Calculated properties

According to r2SCAN meta-GGA, an O atom (bonded to 1 Ga and 3 Zn; 2.71 Å from the defect) at an O vacancy (charge 0; the missing O was bonded to 1 In, 1 Ga and 2 Zn; nearest metals Ga at 1.5 Å, Zn at 1.7 Å, In at 2.3 Å, Zn at 2.6 Å and Zn at 3.3 Å) in non-crystalline InGaZnO$_{4}$ (remark: such values missed their lab check; a learned potential made the glass) has a ¹⁷O QCC (C_Q) of -2.19 MHz and a quadrupolar asymmetry parameter η$_{Q}$ of 0.81.